Simulation summary

hafnium oxide (HfO2), oxygen recoil atom, monoclinic baddeleyite structure, axes a < b < c, β = 99°, bonded to 4 Hf, 192-atom cell at 0 K, kicked along [0.99 -1 -0.94], 71° from pointing at a bonded neighbour, on a line that passes 0.1 Å from the O atom 3.6 Å ahead, one trajectory after a recoil of 14.3 eV | r2SCAN molecular dynamics | number of surviving Hf vacancies 0.00 | number of surviving O vacancies 1 | total number of atoms left in interstitial, off-lattice or antisite positions 2 | number of atoms that replaced another atom of the same element 2 | final distance of the primary recoil atom from its original lattice site 3.6 Å